{"compound": "CoO₂H", "space_group": "Pmn2₁", "system": "(110)-oriented surface, NM calculation", "method": "r²SCAN+rVV10", "surface energy per unit area [J m⁻²]": 1.81}
{"compound": "Al₂Ca₂O₅", "space_group": "Ima2", "system": "(110)-oriented surface", "method": "DFT (r2SCAN)", "remark": "may be polar", "surface energy per unit area [J m⁻²]": 2.32}
{"compound": "BeB₂O₄", "space_group": "Pna2₁", "system": "(211)-oriented surface", "method": "DFT (r2SCAN)", "remark": "may be polar", "surface energy per unit area [J m⁻²]": 1.56}
{"compound": "As₂Se₃", "space_group": "C2/m", "system": "(201)-oriented surface", "method": "r²SCAN+D4", "surface energy per unit area [J m⁻²]": 0.19}
{"compound": "ordered TlSe₀.₅S₀.₅", "space_group": "P4/mbm", "system": "(310)-oriented surface", "method": "r²SCAN+rVV10", "surface energy per unit area [J m⁻²]": 0.39}
{"compound": "Th₉La₃Sb₁₃Te₃", "space_group": "R3", "system": "(12-32)-oriented surface", "method": "r²SCAN+rVV10", "remark": "may be polar", "surface energy per unit area [J m⁻²]": 1.07}
{"compound": "PCl₅", "space_group": "P4/nmm", "system": "(100)-oriented surface", "method": "r²SCAN+rVV10", "remark": "perhaps lowered by a distortion", "surface energy per unit area [J m⁻²]": 0.16}
{"compound": "OsScPb₂O₆", "space_group": "Ima2", "system": "(011)-oriented surface", "method": "DFT (r2SCAN)", "surface energy per unit area [J m⁻²]": 0.65}
{"compound": "Hf₃O", "space_group": "R-3c", "system": "(21-31)-oriented surface", "method": "DFT (r2SCAN)", "surface energy per unit area [J m⁻²]": 2.18}
{"compound": "Zr₉C₈Sb₂", "space_group": "R-3m", "system": "(0001)-oriented surface", "method": "DFT (r2SCAN)", "surface energy per unit area [J m⁻²]": 0.06}
{"compound": "Mn₄YC₄", "space_group": "I4/m", "system": "(120)-oriented surface", "method": "DFT (r2SCAN)", "surface energy per unit area [J m⁻²]": 1.84}
{"compound": "PtCr", "space_group": "C2/m", "system": "(100)-oriented surface", "method": "DFT (r2SCAN)", "remark": "perhaps lowered by a distortion", "surface energy per unit area [J m⁻²]": 1.68}
{"compound": "NiCo₃Ta₂", "space_group": "R-3m", "system": "(0001)-oriented surface", "method": "DFT (r2SCAN)", "surface energy per unit area [J m⁻²]": 2.83}
{"compound": "Mn3Ir", "space_group": "Cmcm", "system": "(010) surface", "method": "DFT (r2SCAN)", "surface energy per unit area [J m⁻²]": 1.96}
{"compound": "AgCsI₂", "space_group": "Cmc2₁", "system": "(001)-oriented surface", "method": "DFT (r2SCAN)", "remark": "perhaps lowered by a distortion", "surface energy per unit area [J m⁻²]": 0.15}
{"compound": "Al₂CoCr", "space_group": "P4/mmm", "system": "(110)-oriented surface", "method": "DFT (r2SCAN)", "surface energy per unit area [J m⁻²]": 1.91}
{"compound": "perovskite Fe₄Cu₃BiO₁₂", "system": "(100)-oriented surface", "method": "r²SCAN+U", "surface energy per unit area [J m⁻²]": 1.11}
{"compound": "BeCrV₅Nb₂B₄", "space_group": "P4/mcc", "system": "(103)-oriented surface, NM calculation", "method": "DFT (r2SCAN)", "surface energy per unit area [J m⁻²]": 3.19}
{"compound": "Ni₅O₈", "space_group": "R-3m", "system": "(11-23)-oriented surface", "method": "r²SCAN+U", "surface energy per unit area [J m⁻²]": 1.49}
{"compound": "Cu₃Ir₁₈Ta₁₉", "space_group": "Pmm2", "system": "(001)-oriented surface", "method": "DFT (r2SCAN)", "surface energy per unit area [J m⁻²]": 1.37}
{"compound": "Al₂InBeSiN₅", "space_group": "P2₁", "system": "(001)-oriented surface", "method": "DFT (r2SCAN)", "surface energy per unit area [J m⁻²]": 1.84}
{"compound": "Mg19SbCN9S2", "space_group": "P63/mmc", "system": "(10-11) surface", "method": "DFT (r2SCAN)", "remark": "may be polar", "surface energy per unit area [J m⁻²]": 1.40}
{"compound": "AlMnFe₂", "space_group": "I4/mmm", "system": "(001)-oriented surface", "method": "DFT (r2SCAN)", "surface energy per unit area [J m⁻²]": 2.26}
{"compound": "CdTe", "space_group": "P-3m1", "system": "(01-13)-oriented surface", "method": "r²SCAN+rVV10", "surface energy per unit area [J m⁻²]": 0.21}
{"compound": "BaCuCdAlSe4", "space_group": "I-4", "system": "(100) surface", "method": "r²SCAN+rVV10", "surface energy per unit area [J m⁻²]": 0.48}
{"compound": "MoAgAsS", "space_group": "P63mc", "system": "(0001) surface", "method": "DFT (r2SCAN)", "remark": "may be polar", "surface energy per unit area [J m⁻²]": 0.81}
{"compound": "GeTcO₄", "space_group": "P2/c", "system": "(100)-oriented surface", "method": "DFT (r2SCAN)", "surface energy per unit area [J m⁻²]": 1.39}
{"compound": "SnPbSe₂", "space_group": "R-3m", "system": "(0001)-oriented surface", "method": "r²SCAN+rVV10", "surface energy per unit area [J m⁻²]": 0.40}
{"compound": "LiAgTi2N2S2", "space_group": "Pmm2", "system": "(110) surface", "method": "DFT (r2SCAN)", "remark": "perhaps lowered by a distortion", "surface energy per unit area [J m⁻²]": 2.13}
{"compound": "Y₃GeO₇", "space_group": "C222₁", "system": "(011)-oriented surface", "method": "DFT (r2SCAN)", "surface energy per unit area [J m⁻²]": 0.86}
{"compound": "Ag₃InP₂O₈", "space_group": "C2/m", "system": "(001)-oriented surface", "method": "DFT (r2SCAN)", "surface energy per unit area [J m⁻²]": 0.57}
{"compound": "Ag2HgGeTe4", "space_group": "I-4", "system": "(213) surface", "method": "r²SCAN+D4", "remark": "may be polar", "surface energy per unit area [J m⁻²]": 0.40}